Simulation summary

compound	case	theory	remark	Bader atomic charge q(N) in the electronic ground state [e]	final-state partial charge on N from Bader analysis, including the charge of the core hole [e]	number of electrons gained by the adsorbate on core-hole formation from Bader analysis, which overestimates the charge transfer
clean amorphous InGaZnO4 surface	N atom (bonded to 2 C and In, and to Ga of the surface) of intact adsorbed In(NMe2)3, coverage 0.86 per nm²	r²SCAN on r²SCAN+rVV10 geometries	one small patch, and a learned potential made the glass	-1.22	-1.18	0.27